Simulation summary

At the optB88-vdW//rev-vdW-DF2 level, an adsorbed layer of CH3CH(CH2)CH3 on Al-terminated Al3Ti(110) (slab cell with a surface area of 1.4 nm²) (remark: not checked against measurements) shows a mean energy of formation per adsorbate from CH4(g) and H2(g) at 0.7 per nm² of 2.20 eV, a mean energy of formation per adsorbate from CH4(g) and H2(g) at 2.9 per nm² of 2.05 eV, a mean energy of formation per adsorbate from CH4(g) and H2(g) at 3.6 per nm² of 2.05 eV, a mean energy of formation per adsorbate from CH4(g) and H2(g) at 4.3 per nm² of 2.04 eV, a mean energy of formation per adsorbate from CH4(g) and H2(g) at 5.0 per nm² of 2.33 eV and a mean energy of formation per adsorbate from CH4(g) and H2(g) at 5.7 per nm² of 2.66 eV.
At the rev-vdW-DF2 level, CN adsorbed on Al-terminated θ-CuAl2(001) (slab cell with a surface area of 1.46 nm²) (remark: not checked against measurements; the surface itself rearranges; at best metastable in rev-vdW-DF2; may be far too high, as forms that rebuild the surface were set aside) shows an integral formation energy per adsorbate at 10.9 nm⁻² coverage, vs. CH4(g), NH3(g) and H2(g) of 2.57 eV and an integral formation energy per adsorbate at 12.3 nm⁻² coverage, vs. CH4(g), NH3(g) and H2(g) of 2.67 eV.
According to RPBE//rev-vdW-DF2, an adsorbed layer of SiH on Si-terminated NiSi2(111) (slab cell with a surface area of 1.15 nm²) (remark: not checked against measurements; the surface itself rearranges; at best metastable in rev-vdW-DF2) has a mean energy of formation per adsorbate from SiH4(g) and H2(g) at 12.2 per nm² of 0.39 eV.
At the RPBE//rev-vdW-DF2 level, adsorbed layer of N atoms on Al-terminated Al3Ta(110) (slab cell with a surface area of 1.4 nm²) (remark: not checked against measurements; the surface itself rearranges; at best metastable in rev-vdW-DF2; lies above a mixture of thinner and denser layers in rev-vdW-DF2; may be far too high, as forms that rebuild the surface were set aside) shows an adlayer formation energy per adsorbate at 8.6/nm², with gas-phase N2 as the reference state of -0.39 eV and an adlayer formation energy per adsorbate at 10.8/nm², with gas-phase N2 as the reference state of -0.31 eV.
At the rev-vdW-DF2 level, NiSi(111) (Ni/Si termination) with a cyclopentadienyl adlayer (slab cell with a surface area of 1.54 nm²) (remark: not checked against measurements) shows a mean energy of formation per adsorbate from CH4(g) and H2(g) at 0.6 per nm² of 4.24 eV, a mean energy of formation per adsorbate from CH4(g) and H2(g) at 1.3 per nm² of 4.28 eV, a mean energy of formation per adsorbate from CH4(g) and H2(g) at 1.9 per nm² of 4.32 eV and a mean energy of formation per adsorbate from CH4(g) and H2(g) at 2.6 per nm² of 4.35 eV.
At the r2SCAN+rVV10//rev-vdW-DF2 level, the nickel (111) surface with adsorbed HCOO (slab cell with a surface area of 0.85 nm²) (remark: not checked against measurements; the surface itself rearranges; at best metastable in rev-vdW-DF2; a forced packing, past saturation; its magnetic state may differ from rev-vdW-DF2's) shows an integral formation energy per adsorbate at 11.8 nm⁻² coverage, vs. H2O(g), CH4(g) and H2(g) of 2.13 eV.
At the rev-vdW-DF2 level, Al3Sc(111) with a mixed Al/Sc surface termination, covered by an acac adlayer (2.03 nm² cell, acac: acetylacetonate) (remark: not checked against measurements) shows an integral formation energy per adsorbate at 3.9 nm⁻² coverage, vs. CH4(g), H2O(g) and H2(g) of 3.62 eV.
At the rev-vdW-DF2 level, an adlayer of CoCp on Al/Co-terminated CoAl(110) (slab cell with a surface area of 1.6 nm²) (remark: not checked against measurements; a forced packing, past saturation; the program warned about an electronic state) shows a ΔE_f per adsorbate at 5.0 nm^-2 vs. Co(s), CH4(g), H2(g), mean of 5.97 eV.
At the optB88-vdW//rev-vdW-DF2 level, the ruthenium (10-15) surface with adsorbed NH2 (slab cell with a surface area of 1.35 nm²) (remark: at best metastable in rev-vdW-DF2; a forced packing, past saturation) shows a mean energy of formation per adsorbate from NH3(g) and H2(g) at 17.7 per nm² of 0.30 eV.
According to optB88-vdW//rev-vdW-DF2, Cl/δ-Ni2Si(100), Ni-terminated, axes b < a < c (slab cell with a surface area of 1.05 nm²) (remark: not checked against measurements) has an adlayer formation energy per adsorbate at 1.0/nm², with gas-phase Cl2 as the reference state of -2.14 eV, an adlayer formation energy per adsorbate at 1.9/nm², with gas-phase Cl2 as the reference state of -2.10 eV, an adlayer formation energy per adsorbate at 3.8/nm², with gas-phase Cl2 as the reference state of -2.00 eV, an adlayer formation energy per adsorbate at 5.7/nm², with gas-phase Cl2 as the reference state of -1.94 eV, an adlayer formation energy per adsorbate at 7.6/nm², with gas-phase Cl2 as the reference state of -1.91 eV and an adlayer formation energy per adsorbate at 8.6/nm², with gas-phase Cl2 as the reference state of -1.77 eV.
According to RPBE//rev-vdW-DF2, an adsorbed layer of CH3CH(CH2)CH3 on Al-terminated RuAl(100) (slab cell with a surface area of 1.07 nm²) (remark: not checked against measurements; a forced packing, past saturation) has a mean energy of formation per adsorbate from CH4(g) and H2(g) at 6.5 per nm² of 4.87 eV and a mean energy of formation per adsorbate from CH4(g) and H2(g) at 8.4 per nm² of 7.15 eV.
At the RPBE//rev-vdW-DF2 level, adsorbed layer of Cl atoms on Si-terminated Mo5Si3(110) (slab cell with a surface area of 1.01 nm²) (remark: not checked against measurements) shows an adlayer formation energy per adsorbate at 1.0/nm², with gas-phase Cl2 as the reference state of -2.05 eV, an adlayer formation energy per adsorbate at 2.0/nm², with gas-phase Cl2 as the reference state of -2.03 eV, an adlayer formation energy per adsorbate at 3.0/nm², with gas-phase Cl2 as the reference state of -2.00 eV, an adlayer formation energy per adsorbate at 5.0/nm², with gas-phase Cl2 as the reference state of -1.86 eV, an adlayer formation energy per adsorbate at 6.0/nm², with gas-phase Cl2 as the reference state of -1.81 eV and an adlayer formation energy per adsorbate at 7.0/nm², with gas-phase Cl2 as the reference state of -1.71 eV.
At the RPBE//rev-vdW-DF2 level, a layer of surface-bound methylcyclopentadienyl groups on (211)-oriented iridium (slab cell with a surface area of 1.82 nm²) (remark: not checked against measurements) shows a mean energy of formation per adsorbate from CH4(g) and H2(g) at 0.5 per nm² of 5.59 eV, a mean energy of formation per adsorbate from CH4(g) and H2(g) at 1.1 per nm² of 5.64 eV, a mean energy of formation per adsorbate from CH4(g) and H2(g) at 1.6 per nm² of 5.83 eV, a mean energy of formation per adsorbate from CH4(g) and H2(g) at 2.2 per nm² of 5.95 eV, a mean energy of formation per adsorbate from CH4(g) and H2(g) at 2.7 per nm² of 6.64 eV and a mean energy of formation per adsorbate from CH4(g) and H2(g) at 3.3 per nm² of 7.18 eV.
According to rev-vdW-DF2, an adsorption layer of CH3C on the (10-11) facet of epsilon-phase TaN with nitrogen termination (slab cell with a surface area of 1.12 nm²) (remark: not checked against measurements; the surface itself rearranges; a forced packing, past saturation) has a mean energy of formation per adsorbate from CH4(g) and H2(g) at 11.6 per nm² of 2.55 eV.
At the optB88-vdW//rev-vdW-DF2 level, an adlayer of Cp on Si-terminated IrSi(011) (axes b < a < c) (slab cell with a surface area of 1.57 nm²) (remark: not checked against measurements) shows a mean energy of formation per adsorbate from CH4(g) and H2(g) at 0.6 per nm² of 4.94 eV, a mean energy of formation per adsorbate from CH4(g) and H2(g) at 1.3 per nm² of 4.90 eV, a mean energy of formation per adsorbate from CH4(g) and H2(g) at 1.9 per nm² of 4.87 eV, a mean energy of formation per adsorbate from CH4(g) and H2(g) at 2.5 per nm² of 4.83 eV, a mean energy of formation per adsorbate from CH4(g) and H2(g) at 3.2 per nm² of 5.00 eV and a mean energy of formation per adsorbate from CH4(g) and H2(g) at 3.8 per nm² of 5.12 eV.
According to optB88-vdW//rev-vdW-DF2, SiH3 adlayer on Si-terminated C54-TiSi2(111) (slab cell with a surface area of 1.36 nm²) (remark: not checked against measurements) has a mean energy of formation per adsorbate from SiH4(g) and H2(g) at 0.7 per nm² of -0.35 eV, a mean energy of formation per adsorbate from SiH4(g) and H2(g) at 2.9 per nm² of -0.33 eV and a mean energy of formation per adsorbate from SiH4(g) and H2(g) at 4.4 per nm² of -0.34 eV.
According to optB88-vdW//rev-vdW-DF2, N,N'-dimethylacetamidinate adsorbates on the Al/Rh-terminated RhAl(110) surface (1.01 nm² cell, Me-amd: N,N'-dimethylacetamidinate) (remark: not checked against measurements; a forced packing, past saturation) has an integral formation energy per adsorbate at 4.9 nm⁻² coverage, vs. CH4(g), NH3(g) and H2(g) of 4.25 eV.
At the rev-vdW-DF2 level, adsorbed NH2 on Si-terminated PtSi(011), with lattice axes ordered b < a < c (slab cell with a surface area of 1.58 nm²) (remark: not checked against measurements; the surface itself rearranges; at best metastable in rev-vdW-DF2; may be far too high, as forms that rebuild the surface were set aside) shows a mean energy of formation per adsorbate from NH3(g) and H2(g) at 12.7 per nm² of -0.13 eV and a mean energy of formation per adsorbate from NH3(g) and H2(g) at 13.3 per nm² of 0.07 eV.
At the optB88-vdW//rev-vdW-DF2 level, an overlayer of NH2 on Si-terminated MnP-type RhSi(011) (axes b < a < c) (slab cell with a surface area of 1.58 nm²) (remark: not checked against measurements; the surface itself rearranges; at best metastable in rev-vdW-DF2; may be far too high, as forms that rebuild the surface were set aside) shows a mean energy of formation per adsorbate from NH3(g) and H2(g) at 15.2 per nm² of -0.02 eV.
According to rev-vdW-DF2, adsorbed CH3CH(CH2)CH3 on the Al/Ni-terminated (110) surface of NiAl (slab cell with a surface area of 0.94 nm²) (remark: not checked against measurements; the surface itself rearranges; at best metastable in rev-vdW-DF2; a forced packing, past saturation) has a mean energy of formation per adsorbate from CH4(g) and H2(g) at 7.5 per nm² of 4.58 eV.
According to optB88-vdW//rev-vdW-DF2, adsorbed SiH3 on the Si/Ti-terminated (0001) surface of Ti5Si3 (slab cell with a surface area of 1.44 nm²) (remark: not checked against measurements; the surface itself rearranges; its magnetic state may differ from rev-vdW-DF2's) has a mean energy of formation per adsorbate from SiH4(g) and H2(g) at 6.9 per nm² of -0.71 eV and a mean energy of formation per adsorbate from SiH4(g) and H2(g) at 8.3 per nm² of -0.44 eV.
At the optB88-vdW//rev-vdW-DF2 level, an adlayer of C2H5 on Al/Ir-terminated IrAl(110) (1.02 nm² cell) (remark: not checked against measurements; a forced packing, past saturation) shows a mean energy of formation per adsorbate from CH4(g) and H2(g) at 9.8 per nm² of 2.03 eV.
According to optB88-vdW//rev-vdW-DF2, adsorbed SiH on the Co/Si-terminated (100) surface of CoSi (slab cell with a surface area of 1.17 nm²) (remark: not checked against measurements; the surface itself rearranges) has a mean energy of formation per adsorbate from SiH4(g) and H2(g) at 13.7 per nm² of -0.30 eV and a mean energy of formation per adsorbate from SiH4(g) and H2(g) at 14.5 per nm² of -0.22 eV.
According to r2SCAN+rVV10//rev-vdW-DF2, an adlayer of Me-amd on Si-terminated CoSi2(111) (1.12 nm² cell, Me-amd: N,N'-dimethylacetamidinate) (remark: not checked against measurements) has an integral formation energy per adsorbate at 0.9 nm⁻² coverage, vs. CH4(g), NH3(g) and H2(g) of 3.33 eV, an integral formation energy per adsorbate at 1.8 nm⁻² coverage, vs. CH4(g), NH3(g) and H2(g) of 3.50 eV, an integral formation energy per adsorbate at 2.7 nm⁻² coverage, vs. CH4(g), NH3(g) and H2(g) of 3.66 eV and an integral formation energy per adsorbate at 3.6 nm⁻² coverage, vs. CH4(g), NH3(g) and H2(g) of 4.02 eV.